First-principles data

Within LAK on r²SCAN geometries, an O atom (bonded to 4 In; 2.90 Å from the defect) at interstitial H (charge -1; as a hydroxyl; nearest metals Zn at 2.5 Å, In at 2.6 Å, In at 2.7 Å, In at 3.4 Å and In at 3.6 Å) in non-crystalline In–Ga–Zn oxide with [In]:[Ga]:[Zn] = 10:1:1 (remark: such values missed their lab check; a learned potential made the glass; it may ionize in a larger cell; metals trap two of the electrons, and in HSE06 such forms are almost never as stable as charge +1; includes a lasting rearrangement of the glass) is found to have a ¹⁷O quadrupole coupling constant (C_Q) of 1.37 MHz. Within HSE06 on r²SCAN geometries, an O atom (bonded to 2 In, 1 Ga and 1 Zn; 3.98 Å from the defect) at interstitial H (charge +1; as a hydroxyl; nearest metals Zn at 2.2 Å, In at 2.6 Å, Ga at 2.7 Å, In at 2.8 Å and Ga at 2.9 Å) in amorphous InGaZnO4 (remark: such values missed their lab check; a learned potential made the glass) is found to have a ¹⁷O quadrupole coupling constant (C_Q) of 3.23 MHz. Within r2SCAN, an O atom (bonded to 3 In and 1 Zn at 1.92 to 2.31 Å) in a-In-Zn-O (cation ratio In:Zn = 5:1) (pristine, quenched model 2) (remark: such values missed their lab check; a learned potential made the glass) is found to have a ¹⁷O quadrupole coupling constant (C_Q) of -2.41 MHz and an EFG asymmetry parameter η of 0.82. An O atom (bonded to 4 In at 2.14 to 2.19 Å) in amorphous In-Ga oxide (In:Ga = 3:1) (defect-free, quenched sample 3) was studied in r²SCAN with semicore states (remark: such values missed their lab check; a learned potential made the glass), where its ¹⁷O quadrupole coupling constant (C_Q) equals -1.31 MHz. Within LAK on r²SCAN geometries, an O atom (bonded to 1 In and 3 Zn; 2.43 Å from the defect) at an O vacancy holding one H (charge -1; as H on metal; the missing O was bonded to 2 In and 2 Zn; nearest metals Zn at 1.6 Å, In at 1.9 Å, Zn at 2.3 Å, In at 2.8 Å and Zn at 3.5 Å) in non-crystalline In–Ga–Zn oxide with [In]:[Ga]:[Zn] = 1:1:2 (remark: such values missed their lab check; a learned potential made the glass; metals trap two of the electrons, and in HSE06 such forms are almost never as stable as charge +1) is found to have a ¹⁷O quadrupole coupling constant (C_Q) of -1.10 MHz. Within LAK on r²SCAN geometries, an O atom (bonded to 3 In at 2.07 to 2.15 Å) in non-crystalline In–Ga–Zn oxide with [In]:[Ga]:[Zn] = 2:1:1 (pristine, quenched model 1) (remark: such values missed their lab check; a learned potential made the glass; the sign means little, as η is near 1) is found to have a ¹⁷O quadrupole coupling constant (C_Q) of -4.76 MHz. Within r2SCAN, an O atom (bonded to 1 Ga and 3 Zn; 2.98 Å from the defect) at an O vacancy holding one H (charge +1; as H on metal; the missing O was bonded to 2 Ga and 1 Zn; nearest metals Ga at 1.7 Å, Zn at 2.9 Å, Ga at 3.0 Å, Zn at 3.4 Å and Zn at 3.4 Å) in amorphous Ga-Zn oxide (Ga:Zn = 1:2) (remark: such values missed their lab check; a learned potential made the glass; the sign means little, as η is near 1) is found to have a ¹⁷O quadrupole coupling constant (C_Q) of 3.44 MHz and an EFG asymmetry parameter η of 0.98. Within r²SCAN with semicore states, an O atom (bonded to 2 In and 1 Ga at 1.81 to 2.09 Å) in non-crystalline In–Ga–Zn oxide with [In]:[Ga]:[Zn] = 2:2:1 (pristine, quenched model 2) (remark: such values missed their lab check; a learned potential made the glass) is found to have a ¹⁷O quadrupole coupling constant (C_Q) of 5.23 MHz. An O atom (bonded to 3 Ga; 3.18 Å from the defect) at interstitial H (charge -1; as H on metal; nearest metals Ga at 1.6 Å, Ga at 2.2 Å, Ga at 2.5 Å, Ga at 2.6 Å and Ga at 3.2 Å) in non-crystalline Ga2O3 was studied in LAK on r²SCAN geometries (remark: such values missed their lab check; a learned potential made the glass; usually not the lowest form at this charge; includes a lasting rearrangement of the glass), where its ¹⁷O quadrupole coupling constant (C_Q) equals 3.87 MHz. Within r2SCAN, an O atom (bonded to 1 In and 2 Ga; 3.80 Å from the defect) at an O vacancy holding two H (charge +2; as one H on metal and a hydroxyl; the missing O was bonded to 2 In and 2 Ga; nearest metals Ga at 1.8 Å, Ga at 2.2 Å, In at 2.4 Å, In at 2.5 Å and Zn at 3.5 Å) in non-crystalline In–Ga–Zn oxide with [In]:[Ga]:[Zn] = 4:2:3 (remark: such values missed their lab check; a learned potential made the glass) is found to have a ¹⁷O quadrupole coupling constant (C_Q) of -3.06 MHz and an EFG asymmetry parameter η of 0.83. Within r²SCAN with semicore states, an O atom (bonded to 2 In and 1 Ga at 1.85 to 2.45 Å) in non-crystalline In–Ga–Zn oxide with [In]:[Ga]:[Zn] = 3:1:2 (pristine, quenched model 2) (remark: such values missed their lab check; a learned potential made the glass) is found to have a ¹⁷O quadrupole coupling constant (C_Q) of -3.13 MHz. An O atom (bonded to 2 Ga and 1 Zn; 2.62 Å from the defect) at an O vacancy holding one H (charge -1; as H on metal; the missing O was bonded to 2 Ga and 1 Zn; nearest metals Zn at 1.2 Å, Ga at 1.8 Å, Ga at 2.2 Å, Zn at 3.1 Å and Zn at 3.6 Å) in non-crystalline In–Ga–Zn oxide with [In]:[Ga]:[Zn] = 1:3:2 was studied in r2SCAN (remark: such values missed their lab check; a learned potential made the glass; metals trap two of the electrons, and in HSE06 such forms are almost never as stable as charge +1; includes a lasting rearrangement of the glass), where its ¹⁷O quadrupole coupling constant (C_Q) equals 3.14 MHz and its EFG asymmetry parameter η equals 0.23. Within LAK on r²SCAN geometries, an O atom (bonded to 3 In and 1 Zn; 3.98 Å from the defect) at an O vacancy (charge +2; the missing O was bonded to 3 In and 1 Ga; nearest metals In at 2.2 Å, In at 2.3 Å, In at 2.4 Å, Ga at 2.4 Å and In at 3.1 Å) in non-crystalline In–Ga–Zn oxide with [In]:[Ga]:[Zn] = 4:1:1 (remark: such values missed their lab check; a learned potential made the glass) is found to have a ¹⁷O quadrupole coupling constant (C_Q) of 1.26 MHz. Within HSE06 on r²SCAN geometries, an O atom (bonded to 1 In and 2 Ga; 3.42 Å from the defect) at interstitial H (charge +1; as a hydroxyl; nearest metals Ga at 2.4 Å, In at 2.6 Å, In at 2.9 Å, Zn at 3.0 Å and Ga at 3.1 Å) in non-crystalline In–Ga–Zn oxide with [In]:[Ga]:[Zn] = 2:3:1 (remark: such values missed their lab check; a learned potential made the glass; includes a lasting rearrangement of the glass) is found to have a ¹⁷O quadrupole coupling constant (C_Q) of 6.63 MHz. Within HSE06 on r²SCAN geometries, an O atom (bonded to 2 Ga and 1 Zn; 2.75 Å from the defect) at interstitial H (charge -1; as H on metal; nearest metals Ga at 1.6 Å, Ga at 2.2 Å, Ga at 3.0 Å, Zn at 3.1 Å and Zn at 3.3 Å) in a-Ga-Zn-O (cation ratio Ga:Zn = 1:1) (remark: such values missed their lab check; a learned potential made the glass; usually not the lowest form at this charge) is found to have a ¹⁷O quadrupole coupling constant (C_Q) of 5.69 MHz. An O atom (bonded to 2 Ga and 1 Zn; 3.32 Å from the defect) at an O vacancy (charge 0; the missing O was bonded to 1 In and 2 Zn; nearest metals Zn at 1.6 Å, Zn at 1.7 Å, In at 1.9 Å, Zn at 3.0 Å and Zn at 3.0 Å) in amorphous In-Ga-Zn oxide (In:Ga:Zn = 1:3:6) was studied in HSE06 on r²SCAN geometries (remark: such values missed their lab check; a learned potential made the glass), where its ¹⁷O quadrupole coupling constant (C_Q) equals 5.42 MHz. An O atom (bonded to 3 In and 1 Zn at 1.93 to 2.27 Å) in amorphous In-Ga-Zn oxide (In:Ga:Zn = 3:2:1) (defect-free, quenched sample 2) was studied in LAK on r²SCAN geometries (remark: such values missed their lab check; a learned potential made the glass), where its ¹⁷O quadrupole coupling constant (C_Q) equals -1.58 MHz. Within LAK on r²SCAN geometries, an O atom (bonded to 1 In and 3 Zn at 1.94 to 2.14 Å) in a-In-Zn-O (cation ratio In:Zn = 1:5) (pristine, quenched model 2) (remark: such values missed their lab check; a learned potential made the glass) is found to have a ¹⁷O quadrupole coupling constant (C_Q) of 1.53 MHz. An O atom (neighbours Ga at 1.90 Å (which has 4 O), Zn at 1.94 Å (4 O), Zn at 1.98 Å (3 O), Zn at 2.06 Å (4 O); 3.45 Å from the defect) at an O vacancy (charge 0; the missing O was bonded to 4 Zn; nearest metals Zn at 1.5 Å, Zn at 1.8 Å, Zn at 1.9 Å, Zn at 2.8 Å and Zn at 3.3 Å) in non-crystalline In–Ga–Zn oxide with [In]:[Ga]:[Zn] = 1:1:4 was studied in HSE06 on r²SCAN geometries (remark: such values missed their lab check; a learned potential made the glass), where its ¹⁷O quadrupole coupling constant (C_Q) equals -1.31 MHz and its EFG asymmetry parameter η equals 0.35. Within LAK on r²SCAN geometries, an O atom (bonded to 2 In and 1 Zn; to 2 In and 2 Zn without the defect; 3.84 Å from the defect) at an O vacancy (charge +2; the missing O was bonded to 3 In; nearest metals In at 1.9 Å, In at 2.1 Å, In at 2.6 Å, Zn at 2.9 Å and Zn at 3.3 Å) in amorphous In-Zn oxide (In:Zn = 1:1) (remark: such values missed their lab check; a learned potential made the glass) is found to have a ¹⁷O quadrupole coupling constant (C_Q) of 4.08 MHz. Within LAK on r²SCAN geometries, an O atom (bonded to 2 In and 2 Zn; 2.38 Å from the defect) at an O vacancy (charge 0; the missing O was bonded to 2 In and 2 Zn; nearest metals Zn at 1.6 Å, In at 1.7 Å, In at 2.4 Å, Zn at 2.4 Å and Zn at 3.7 Å) in non-crystalline In–Ga–Zn oxide with [In]:[Ga]:[Zn] = 2:1:3 (remark: such values missed their lab check; a learned potential made the glass) is found to have a ¹⁷O quadrupole coupling constant (C_Q) of 2.39 MHz. Within HSE06 on r²SCAN geometries, an O atom (bonded to 1 In, 1 Ga and 2 Zn; 2.60 Å from the defect) at an O vacancy holding two H (charge +2; as one H on metal and a hydroxyl; the missing O was bonded to 2 In and 2 Zn; nearest metals In at 2.0 Å, Zn at 2.2 Å, In at 2.4 Å, Zn at 2.7 Å and Zn at 3.1 Å) in non-crystalline In–Ga–Zn oxide with [In]:[Ga]:[Zn] = 3:1:1 (remark: such values missed their lab check; a learned potential made the glass) is found to have a ¹⁷O quadrupole coupling constant (C_Q) of 2.83 MHz. An O atom (bonded to 4 Zn; 3.41 Å from the defect) at an O vacancy (charge 0; the missing O was bonded to 2 In and 2 Zn; nearest metals Zn at 2.1 Å, In at 2.3 Å, Zn at 2.3 Å, In at 2.5 Å and Zn at 2.9 Å) in non-crystalline In–Ga–Zn oxide with [In]:[Ga]:[Zn] = 5:1:6 was studied in r2SCAN (remark: such values missed their lab check; a learned potential made the glass; it may ionize in a larger cell), where its ¹⁷O quadrupole coupling constant (C_Q) equals 1.67 MHz and its EFG asymmetry parameter η equals 0.28.